First-principles data

- CoPd7Pt [Imm2, orthorhombic], spin polarization neglected: DFT (r2SCAN) DOS near E_F (about ±0.4 eV) 1.793 states/eV per atom
- Ti4Ir2Si3Ge [Immm, orthorhombic]: r2SCAN+SOC DOS near E_F (about ±0.4 eV) 0.495 states/eV per atom